crystal	system	theory	remark	quadrupole coupling C_Q of ¹⁷O [MHz]
amorphous InGaZnO4 quenched at 270 K/ps	O atom (bonded to 1 In, 2 Ga and 1 Zn; 2.71 Å from the defect) at an O vacancy holding one H (charge +1; as H on metal; the missing O was bonded to 2 In, 1 Ga and 1 Zn; nearest metals In at 2.0 Å, Zn at 2.2 Å, In at 2.8 Å, Ga at 3.3 Å and Ga at 3.5 Å)	HSE06 on r2SCAN geometries	such values missed their lab check; a learned potential made the glass; includes a lasting rearrangement of the glass	1.49